DFT results

* rhombohedral ZnHfO3 (#161): DFT-PBE (remark: doubtful) hole mass (harmonic mean over directions) 2.379 m_e
* monoclinic Ga3AlB2P6 (#8): DFT-PBE hole mass (harmonic mean over directions) 0.268 m_e, shear modulus (Hill average) 66.60 GPa, Young's modulus (Hill average) 162.1 GPa, highest zone-centre vibration of the computed cell 650.4 cm⁻¹, energy of mixing from GaBP2 and GaAlP2 in the R3m structure -1.727 meV/atom
* monoclinic GaAlAsSb (#8): DFT-r2SCAN hole mass (harmonic mean over directions) 0.132 m_e
* Sc2Al3InN6 (Cm): vdW-DF-cx hole mass (harmonic mean over directions) 0.735 m_e, energy of mixing from Sc5InN6 and Al5InN6 in the C2/m structure 75.48 meV/atom
* monoclinic Li2SiGeO5 (#9): AM05 (remark: doubtful) hole mass (harmonic mean over directions) 3.555 m_e
* monoclinic Cd3HgMgSe5 (#8): DFT-r2SCAN hole mass (harmonic mean over directions) 0.248 m_e
* 2H-tin(IV) sulfide (#164), sheet, 2L: revPBE+D3(BJ) hole mass (harmonic mean over directions) 1.052 m_e
* rhombohedral InAlO3 (#161): vdW-DF (remark: doubtful) hole mass (harmonic mean over directions) 2.881 m_e